First-principles data

formula; symmetry; method; remark; highest zone-center phonon [cm-1]
Cu2O3; Ia-3, cubic; DFT (r2SCAN); without LO-TO splitting; 625
C7H10O5; P1, triclinic; r2SCAN+rVV10; without LO-TO splitting; 3232
(CH6N3)(BF4); R3m, rhombohedral; r2SCAN+rVV10; without LO-TO splitting; 3620
LaTa3O9; P2_1/m, monoclinic; DFT (r2SCAN); "has imaginary modes; without LO-TO splitting"; 963
Cu2HfSe3; C2/m, monoclinic; DFT (r2SCAN); without LO-TO splitting; 245
K3Tm(PO4)2; P21/m; DFT (r2SCAN); without LO-TO splitting; 1115
Cu4Ga3AlSe8; P1, triclinic; DFT (r2SCAN); without LO-TO splitting; 355
FeN2; Pnnm, orthorhombic; DFT (r2SCAN); without LO-TO splitting; 1046
Li3CuO3; P4_2/mnm, tetragonal; DFT (r2SCAN); without LO-TO splitting; 671
Ca2Cr2O5; Ima2, orthorhombic; r2SCAN+U; without LO-TO splitting; 800
Pb(OH)Br; Pnma; DFT (r2SCAN); without LO-TO splitting; 3736
CaAlO(BO3); Ccc2, orthorhombic; DFT (r2SCAN); without LO-TO splitting; 1384
YBiO4; P2/c, monoclinic; DFT (r2SCAN); without LO-TO splitting; 635
La4FeGa3O12; P-1, triclinic; r2SCAN+U; without LO-TO splitting; 711
SrGe2O5; Cmce, orthorhombic; DFT (r2SCAN); without LO-TO splitting; 897
MgCdSi2P4; I-4, tetragonal; DFT (r2SCAN); without LO-TO splitting; 479